{"formula": "monoclinic hafnium(IV) oxide", "case": "substitutional phosphorus impurity at the oxygen site, oxygen site having 3 hafnium neighbours, mean distance 2.08 Å, excess of spin-up over spin-down worth 0 μB at charge +7 and 1 μB at charge +6", "xc": "DFT (r2SCAN)", "remark": "it has rearranged away from the named sites; one charge is never the lowest (negative U); an unsure charge correction; such values missed their lab check", "relaxation energy (charge +7, from the geometry of charge +6) [eV]": 2.27, "Huang Rhys factor (charge +7, from the geometry of charge +6)": 61, "effective phonon energy (charge +7, along the +7/+6 configuration coordinate) [meV]": 34, "relaxation energy (charge +6, from the geometry of charge +7) [eV]": 1.47, "Huang Rhys factor (charge +6, from the geometry of charge +7)": 34, "effective phonon energy (charge +6, along the +7/+6 configuration coordinate) [meV]": 39}